First-principles data

* Al2AuIrTi2 (No. 187): DFT (r2SCAN) nearest neighbours (Au–Al) 2.54 Å, nearest neighbours (Ir–Al) 2.54 Å, nearest neighbours (Ti–Ti) 2.57 Å
* Fe2PdRh (No. 123): DFT (r2SCAN) nearest neighbours (Fe–Pd) 2.63 Å, nearest neighbours (Fe–Rh) 2.63 Å
* F4HgTl2 (No. 65): DFT (r2SCAN) nearest neighbours (Hg–F) 2.25 Å, nearest neighbours (Tl–F) 2.73 Å
* PaRb2Se4Sn (No. 10): r2SCAN+rVV10 nearest neighbours (Pa–Se) 2.83 Å, nearest neighbours (Sn–Se) 3.01 Å, nearest neighbours (Rb–Se) 3.37 Å
* HO8Se2Tl3 (No. 12): DFT (r2SCAN) nearest neighbours (H–O) 1.21 Å, nearest neighbours (Se–O) 1.63 Å, nearest neighbours (Tl–O) 2.85 Å
* Au3Sn3Sr (No. 59): DFT (r2SCAN) nearest neighbours (Au–Sn) 2.78 Å, nearest neighbours (Sr–Au) 3.33 Å
* VMoIrPt (Pmmm): DFT (r2SCAN) nearest neighbours (Ir–Pt) 2.72 Å, nearest neighbours (V–Mo) 2.72 Å
* C26H32Cl2MnN4O2 (No. 2): r2SCAN+rVV10 nearest neighbours (H–O) 0.98 Å, nearest neighbours (N–H) 1.01 Å, nearest neighbours (H–C) 1.08 Å, nearest neighbours (C–C) 1.39 Å, nearest neighbours (H–Cl) 2.12 Å, nearest neighbours (Mn–O) 2.16 Å